formula, system, theory, Hirshfeld charge on the Mn atom [e], Hirshfeld spin population on the Mn atom
gaseous Mn(CF3)(CO)5⁻, "doublet, in loosely held pieces, anion of: pentacarbonyl(trifluoromethyl)manganese", ωB97X-D3(BJ), -0.11, 0.62